Calculations on the point defect Mn_Ti in ordered Zr₀.₅Ti₀.₅N (space group P4/mmm) (1 of 8 replaced) with DFT-PBEsol (remark: doubtful) yield a substitution energy of 3.15 eV.